Task: estimate the LAK result for zinc blende beryllium telluride ((001) biaxial strain, ε = +1.6%).
Answer: energy relative to the unstrained structure 4.050 meV/atom and average in-plane stress (tensile positive) 1.694 GPa

Task: estimate the DFT-LDA result for magnesium germanium nitride (P3m1, #156) ((0001) biaxial strain, ε = -0.8%).
Answer: energy relative to the unstrained structure 1.539 meV/atom and average in-plane stress (tensile positive) -2.612 GPa

Task: estimate the GGA-PBEsol result for wurtzite BeO (P63mc).
Answer: elastic stiffness constant C33 474.2 GPa, elastic stiffness constant C44 136.9 GPa, Poisson's ratio ν_H in the Hill approximation 0.213, longitudinal wave velocity of the polycrystalline aggregate 11.84 km s⁻¹, shear sound speed (polycrystalline) 7.150 km s⁻¹ and Debye characteristic temperature from elastic data 1237 K
Experiment gives it a C33 of 494 GPa (bromellite, 298 K), a C44 of 148 GPa (bromellite), a Poisson's ratio of 0.26 (hexagonal, ceramic, 99.5% pure), a longitudinal speed of sound of 12.05 km/s (bromellite, polycrystal, 298 K, ultrasonic interferometry), a transverse speed of sound of 7.345 km/s (bromellite, polycrystal, 298 K, ultrasonic interferometry) and a Debye temperature of 1173 K (approximate).

Task: estimate the r2SCAN meta-GGA result for SrRh2 (Fd-3m).
Answer: volume 19 Å3/atom

Task: estimate the GGA-PBEsol result for TiCuAl (F-43m, #216).
Answer: longitudinal wave velocity of the polycrystalline aggregate 6.503 km s⁻¹, shear sound speed (polycrystalline) 3.624 km s⁻¹ and Debye characteristic temperature from elastic data 478.6 K

Task: estimate the GGA-PBEsol result for copper indium sulfide (R-3m, #166).
Answer: elastic stiffness constant C33 222.5 GPa, elastic stiffness constant C44 3.12 GPa and Poisson's ratio ν_H in the Hill approximation 0.409

Task: estimate the GGA-PBEsol result for hcp magnesium metal.
Answer: Debye characteristic temperature from elastic data 387.7 K
Measurements on Mg (P63/mmc) find a Debye temperature of 330 K (average value).

Task: estimate the GGA-PBEsol result for YLuPt2Sb2 (P-4m2).
Answer: shear sound speed (polycrystalline) 2.223 km s⁻¹ and Debye characteristic temperature from elastic data 260.6 K